Simulation summary

TASK gives NaHSe (P21/m) (remark: doubtful) a hole mass (harmonic mean over directions) of 0.953 m_e. DFT-PBEsol predicts that K2Mg2PBi (P4mm) (remark: doubtful) has a hole mass (harmonic mean over directions) of 0.488 m_e. WC gives AlPS4 (I-4) (remark: doubtful) a hole mass (harmonic mean over directions) of 1.019 m_e. r2SCAN+D3(BJ) predicts that CsRbLa2O4 (P-6m2) has a hole mass (harmonic mean over directions) of 1.612 m_e. DFT-PBEsol predicts that Ba4Au2AsP (P2/m) (remark: doubtful) has a hole mass (harmonic mean over directions) of 0.776 m_e. DFT-PBEsol gives KSrSCl (R3m) (remark: doubtful) a hole mass (harmonic mean over directions) of 1.563 m_e. PBEsol+D3 gives Be2Zn2TeSe3 (C2) a hole mass (harmonic mean over directions) of 0.288 m_e. TASK gives AgInSSe (Cc) a hole mass (harmonic mean over directions) of 0.430 m_e.